ScZrRh2(110) (Fm-3m, no. 225), slab thickness = 11.4 Å
functional: HSEsol
remark: doubtful: it includes the strain energy of another functional's geometry
surface energy: 1.61 J/m²

AuCu2In4(100) (C2/m, no. 12), slab thickness = 10.7 Å
functional: DFT-LDA
surface energy: 1.25 J/m²

Mg4Ir2GeSi(11-20) (P-6m2, no. 187), slab thickness = 10.5 Å
functional: r²SCAN+SOC
remark: doubtful: it includes the strain energy of another functional's geometry
surface energy: 1.39 J/m²

NbPdSi (Pnma), (110) surface, 4.9 Å film
functional: GGA-PBEsol
surface energy: 2.40 J/m²

ZrTi2Pt3Si3(11-20) (P3m1, no. 156), slab thickness = 4.2 Å
functional: GGA-PBEsol
surface energy: 2.12 J/m²

TaWCN(11-20) (P-6m2, no. 187), slab thickness = 4.4 Å
functional: r²SCAN+SOC
remark: doubtful: it includes the strain energy of another functional's geometry
surface energy: 3.42 J/m²

Zr2ZnN(11-20) (R-3m, no. 166), slab thickness = 9.8 Å
functional: HSE
remark: doubtful: it includes the strain energy of another functional's geometry
surface energy: 1.91 J/m²

Pt5NiCu6(001) (Immm, no. 71), slab thickness = 17.1 Å
functional: EAM (force field)
surface energy: 2.53 J/m²

SrCaPtAl(11-20) (R3m, no. 160), slab thickness = 8.6 Å
functional: GGA-PBEsol
surface energy: 0.77 J/m²

CsK2Cl3(010) (Immm, no. 71), slab thickness = 13.1 Å
functional: optPBE-vdW
remark: doubtful: it includes the strain energy of another functional's geometry
surface energy: 0.18 J/m²

Ru2NiAl3(110) (P4/mmm, no. 123), slab thickness = 4.2 Å
functional: GGA-PBEsol
surface energy: 2.45 J/m²

NbCrGaC(11-20) (P63mc, no. 186), slab thickness = 7.5 Å
functional: HSE
remark: doubtful: it includes the strain energy of another functional's geometry
surface energy: 1.69 J/m²